Task: estimate the r²SCAN+SOC result for Al2GeTe4 (space group I-4) (remark: The undoped crystal's own electrons and holes change the coefficient by 10 μV/K or more up to 10¹⁸ per cm³ at 600 K and up to 10¹⁹ at 900 K, and the second set's often at heavier doping and lower temperature too. Those values hang on the gap, and on giving electrons and holes the same relaxation time. r2SCAN usually makes a gap too narrow. HSE06 gives these bands a gap of 0.88 eV).
Answer: intrinsic S at 300 K 152 uV/K

Q: What does r²SCAN give for the 119Sn Mössbauer resonance in Li2 Pa1 Se4 Sn1 (space group #10)?
A: The δ_IS (Sn, rel. to CaSnO3 or SnO2) is 3.95 mm/s, the Mössbauer quadrupole splitting of tin is -0.22 mm/s, the V_zz(Sn) is 2.57 ×10²¹ V/m² and the asymmetry parameter of the electric field gradient at Sn is 0.31.

Q: What does r²SCAN+rVV10 give for CaHgAl2Br8 (space group R-3)?
A: The V_zz(Hg) is 1.90 ×10²¹ V/m² and the asymmetry parameter of the electric field gradient at Hg is 0.00.

Q: What does r²SCAN+rVV10 give for Cu2 Ge1 S1 Te3 Zn1 (space group #8)?
A: The Cu a-axis RMS displacement at 298 K is 0.125 angstrom, the r.m.s. amplitude of vibration of copper parallel to the b axis at 298 K is 0.123 angstrom, the r.m.s. amplitude of thermal vibration of Cu along the c-axis at T = 298 K is 0.125 angstrom, the Zn a-axis RMS displacement at 298 K is 0.119 angstrom, the r.m.s. amplitude of vibration of zinc parallel to the b axis at 298 K is 0.116 angstrom and the r.m.s. amplitude of thermal vibration of Zn along the c-axis at T = 298 K is 0.120 angstrom.

Q: What does r²SCAN give for SrBiMn2O6 (space group I4mm)?
A: The mean-field estimate of the ordering temperature is 506 K, the θ_CW is 506 K, the magnon bandwidth is 123 meV, the spin wave stiffness parameter D_sw is 384 meV Å² and the A_ex is 9.2 pJ/m.

Q: What does r²SCAN with HSE06 band edges give for interstitial Zn in rutile titanium dioxide (remark: further charges may be stable)?
A: The (+2/+1) defect level above the top of the valence band is 3.25 eV and the (+2/+1) defect level below the bottom of the conduction band is 0.13 eV.

Q: What does r²SCAN+SOC give for hole transport in lithium orthotantalate (Li3TaO4) (space group #13)?
A: The peak relaxation-time-normalized power factor at 300 K is 9.7 ×10¹⁰ W/(m K² s), the peak relaxation-time-normalized power factor at 600 K is 16 ×10¹⁰ W/(m K² s) and the peak relaxation-time-normalized power factor at 900 K is 18 ×10¹⁰ W/(m K² s).

Q: What does r²SCAN give for La2Pt3AlSi4 (space group P-4m2)?
A: The second-order elastic constant C44 is 49.1 GPa.

Task: estimate the r²SCAN with HSE06 band edges result for Ga-site Mg in Ga3 O14 Sb1 Si2 Sr3 (space group #150) (growth conditions giving the lowest defect formation energy) (remark: further charges may be stable).
Answer: midgap formation energy 0.59 eV

Task: estimate the r²SCAN+U result for Cr1 Ga1 Mn2 O6 (space group #1).
Answer: mean-field estimate of the ordering temperature 137 K

Q: What does r²SCAN give for Am2 Li1 O3 (space group #71)?
A: The lowest plasmon energy is 12.31 eV and the spectral width of the hyperbolic regime is 0.00 eV.

Q: What does r²SCAN+SOC give for ordered MnCo2Ga0.5Al0.5 (space group #123)?
A: The MAE density is 0.020 MJ/m³ and the E_MAE is 0.0019 meV per magnetic atom.